We ran PET-OMat-S (machine-learned potential) on ZrIrCo4 [F-43m] (under uniaxial strain of +0.5% in the [001] direction) and found that its E(ε) − E(0) is 0.206 meV/atom and its σ_uniaxial (tensile > 0) is 0.989 GPa.

We ran PBEsol on TiTa2Ge2 [P4/mbm] and found that its electronic density of states near the Fermi level (within about 0.2 eV) is 0.339 states/eV per atom.